Te42Ge29Si21Se8 glass by r²SCAN+rVV10 (remark: a learned potential made the glass) -> harmonic lattice specific heat C_V at 500 K 0.279 J/(g K), harmonic lattice specific heat C_V at 600 K 0.282 J/(g K)